{"formula": "Rb2ZnO2", "sg": "Ibam", "xc": "r²SCAN", "density [g/cm³]": 4.73, "energy above competing phases [meV/atom]": 8, "cohesive energy [eV/atom]": 3.15}
{"formula": "Ca7Ni11In2", "sg": "P-3m1", "xc": "GGA-PBE", "density [g/cm³]": 5.42, "energy above competing phases [meV/atom]": 61, "cohesive energy [eV/atom]": 3.70, "states at Fermi level [per eV per atom]": 1.02}
{"formula": "Li11Ta3O12F2", "sg": "C2/m", "xc": "r2SCAN+rVV10", "density [g/cm³]": 5.65, "energy above competing phases [meV/atom]": 3, "cohesive energy [eV/atom]": 5.62}
{"formula": "Cs2SiTeSe2", "sg": "C2/m", "xc": "r²SCAN", "density [g/cm³]": 3.98, "energy above competing phases [meV/atom]": 15, "cohesive energy [eV/atom]": 3.29}